First-principles data

α-cristobalite SiO$_2$(101) with a single-silanol density of 4.9 nm⁻², band of the bend of CH bonded to two C and Ir (the 2nd highest in wavenumber of 8 such; 2 modes per cell) at the reacting site after the step O-H* + Ir(EtCp)(cod) → O-Ir(cod)* + EtCpH (cod = 1,5-cyclooctadiene), supercell cross-section 1.6 nm²
functional: rev-vdW-DF2
remark: not checked against measurements; the product may have lower forms
infrared intensity I$_⊥$ (per cell, field perpendicular to the surface plane): 0.0 km/mol